orthorhombic Hf0.5Zr0.5O2(100) on amorphous SiO2, Si atom (bonded to 3 O at 1.60 to 1.68 Å and 1 Si at 2.34 Å; 3.3 Å from the defect's centre; 1.2 Å into the amorphous SiO2 from the interface) at an O vacancy with added Cl (charge -1; 0.1 Å into the amorphous SiO2 from the interface) in a stack by HSE06 (remark: one small model of the interface; the alloy is an ordered stand-in; includes a wider rearrangement of the stack; atoms move off their sites) => ground-state intrinsic atomic orbital charge q_IAO of Si 1.34 e
all-amorphous ZrO2-on-SiO2 stack, Si atom (bonded to 4 O at 1.61 to 1.64 Å; 3.5 Å from the defect's centre; 2.4 Å into the amorphous SiO2 from the interface) at interstitial H (charge +1; 2.0 Å into the amorphous SiO2 from the interface) in a stack by HSE06 (remark: one small model of the interface) => ground-state intrinsic atomic orbital charge q_IAO of Si 1.80 e
Hf0.5Zr0.5O2-on-SiO2 dielectric stack on the (001) surface of silicon, Si atom (bonded to 3 O at 1.65 to 1.66 Å and 1 Si at 2.49 Å; 1.4 Å from the defect's centre; 2.8 Å into the amorphous SiO2 from the Si/SiO2 interface at the channel's lower face) at an O vacancy (charge 0; 1.7 Å into the amorphous SiO2 from the SiO2/Hf0.5Zr0.5O2 interface nearest the channel's lower face) in a stack by HSE06 (remark: one small model of the interface) => ground-state intrinsic atomic orbital charge q_IAO of Si 1.40 e
(001)-oriented monoclinic HfO2 on amorphous SiO2, Si atom (bonded to 4 O at 1.58 to 1.80 Å; 3.1 Å from the defect's centre; 3.8 Å into the amorphous SiO2 from the interface) at an O vacancy (charge +2; 2.0 Å into the amorphous SiO2 from the interface) in a stack by HSE06 (remark: one small model of the interface; atoms move off their sites) => ground-state intrinsic atomic orbital charge q_IAO of Si 1.84 e
amorphous Al2O3 on amorphous SiO2, Si atom (bonded to 4 O at 1.56 to 1.76 Å; 3.8 Å from the defect's centre; 0.3 Å into the amorphous Al2O3 from the interface) at an O vacancy with added 2 H (charge +4; 2.4 Å into the amorphous Al2O3 from the interface) in a stack by HSE06 (remark: one small model of the interface; includes a wider rearrangement of the stack; an unsure alignment; atoms move off their sites; the passivant doesn't stay bonded at the defect) => ground-state intrinsic atomic orbital charge q_IAO of Si 1.77 e
nitrided SiO2 on Si0.75Ge0.25(110) strained to Si, Si atom (bonded to 2 Si at 2.32 to 2.34 Å and 1 Ge at 2.38 Å; 0.0 Å from the defect's centre; 1.0 Å into the Si0.75Ge0.25 from the interface) at a Si dangling bond (backed by two Si and one Ge) (charge 0; spin moment 1 μB; 1.0 Å into the Si0.75Ge0.25 from the interface) in a stack by HSE06 (remark: one small model of the interface) => ground-state intrinsic atomic orbital charge q_IAO of Si -0.06 e
SiO2 on (11-20) 4H-SiC, Si atom (bonded to 3 O at 1.61 to 1.65 Å and 1 C at 1.82 Å; 1.3 Å from the defect's centre; 0.4 Å into the amorphous SiO2 from the interface) at a Si vacancy (charge -2; 0.7 Å into the 4H-SiC from the interface) in a stack by HSE06 (remark: one small model of the interface; atoms move off their sites; not converged with the cell's size) => ground-state intrinsic atomic orbital charge q_IAO of Si 1.63 e
HfO2-on-SiO2 dielectric stack on the (001) surface of silicon, Si atom (bonded to 4 O at 1.55 to 1.75 Å; 2.7 Å from the defect's centre; 1.1 Å into the amorphous SiO2 from the SiO2/HfO2 interface nearest the channel's upper face) at an O vacancy (charge +2; 0.1 Å into the amorphous HfO2 from the SiO2/HfO2 interface nearest the channel's upper face) in a stack by HSE06 (remark: one small model of the interface; includes a wider rearrangement of the stack; atoms move off their sites) => ground-state intrinsic atomic orbital charge q_IAO of Si 1.77 e